First-principles data

According to PET-OMat-S (machine-learned potential), orthorhombic Y2Zn4AlGa3 in C222, #21 has an average volume per atom of 18.5 Å3/atom.

According to DFT (r2SCAN), monoclinic Pd4InGaAl4 in C2/m, #12 (at 3 GPa) has a maximum first-shell bond length around aluminum of 3.115 Å and a change in cell volume of -2.109 %.

According to DFT (r2SCAN), Sr4Ca2P3At3 in C2/m (remark: doubtful) has a conduction-band effective mass of 0.47 m0.

At the DD-r2SCANH level, rhombohedral B2PSb in R3m, #160 shows a computed direct band gap of 1.740 eV.

According to hybrid DFT (HSE06), Cd3STe2 in Imm2 (-3% biaxial strain in the (001) plane) has a lowest optical-branch frequency at the BZ center (negative for an imaginary mode) of 35.19 1/cm.

According to DFT (r2SCAN), trigonal Hg2Be2SSe3 in P3m1, #156 has a lowest optical-branch frequency at the BZ center (negative for an imaginary mode) of 10.54 1/cm.

At the DFT-PBEsol level, Mg4NbVAs6 in Cm (remark: doubtful: it relaxed to a cell whose proportions differ from the given one's by over 8%) shows a bulk elastic modulus of 54 GPa.

According to DFT-PBEsol, rhombohedral Hg4MgS5 in R3m, #160 has a Voigt–Reuss–Hill shear modulus of 15.94 GPa, an E_VRH of 43.90 GPa, an elastic tensor component C11 of 87.69 GPa, an elastic tensor component C12 of 49.67 GPa, an elastic tensor component C13 of 42.64 GPa and an elastic tensor component C33 of 89.68 GPa.